compound; space group; system; theory; result
TiV3Ge2Si6; C222, no. 21; spin-orbit: if heavy; isotropic Eliashberg theory in r2SCAN; Tc from the isotropic Eliashberg equations using r2SCAN with any SOC correction applied 0.0 K
Ti4NbN4; Cm, no. 8; -; isotropic Eliashberg theory in r2SCAN; Tc from the isotropic Eliashberg equations using r2SCAN with any SOC correction applied 3.8 K
1T-TiTe2; -; spin-orbit: if heavy; Eliashberg theory (on r2SCAN's linear response, with PBEsol's spin-orbit correction); "Tc from the isotropic Eliashberg equations using r2SCAN with any SOC correction applied 0.0 K; anisotropic Eliashberg Tc with the r2SCAN functional (incl. SOC correction, if any) 0.0 K; r2SCAN electron-phonon coupling constant λ including any spin-orbit correction 0.30; logarithmic moment ω_log of the Eliashberg spectral function at the r2SCAN level, after any spin-orbit correction 14.0 meV; Sommerfeld constant from r2SCAN with any spin-orbit coupling correction included 3.70 mJ/(mol K²); λ⟨ω²⟩ (r2SCAN, with any SOC correction) 79 meV²"
La3Pd4; R-3; spin-orbit: if heavy; isotropic Eliashberg theory in r2SCAN; Tc from the isotropic Eliashberg equations using r2SCAN with any SOC correction applied 0.6 K
HfZrNbTe2; I4mm, no. 107; spin-orbit: if heavy; Eliashberg theory (on r2SCAN's linear response, with PBEsol's spin-orbit correction); "Tc from the isotropic Eliashberg equations using r2SCAN with any SOC correction applied 0.3 K; anisotropic Eliashberg Tc with the r2SCAN functional (incl. SOC correction, if any) 0.4 K; r2SCAN electron-phonon coupling constant λ including any spin-orbit correction 0.41; logarithmic moment ω_log of the Eliashberg spectral function at the r2SCAN level, after any spin-orbit correction 14.0 meV; Sommerfeld constant from r2SCAN with any spin-orbit coupling correction included 8.05 mJ/(mol K²); clean-limit London penetration depth (r2SCAN, with any spin-orbit correction) 73 nm"
TaReNiB2; Imm2, no. 44; spin-orbit: if heavy; Eliashberg theory (on r2SCAN's linear response, with PBEsol's spin-orbit correction); "Tc from the isotropic Eliashberg equations using r2SCAN with any SOC correction applied 0.0 K; anisotropic Eliashberg Tc with the r2SCAN functional (incl. SOC correction, if any) 0.0 K; r2SCAN electron-phonon coupling constant λ including any spin-orbit correction 0.15; logarithmic moment ω_log of the Eliashberg spectral function at the r2SCAN level, after any spin-orbit correction 24.1 meV; Sommerfeld constant from r2SCAN with any spin-orbit coupling correction included 1.66 mJ/(mol K²); λ⟨ω²⟩ (r2SCAN, with any SOC correction) 197 meV²"
L12 TiAl3; -; spin-orbit: if heavy; isotropic Eliashberg theory in r2SCAN; Tc from the isotropic Eliashberg equations using r2SCAN with any SOC correction applied 0.0 K
Ti3MoC4; Cmmm, no. 65; spin-orbit: if heavy; isotropic Eliashberg theory in r2SCAN; Tc from the isotropic Eliashberg equations using r2SCAN with any SOC correction applied 9.2 K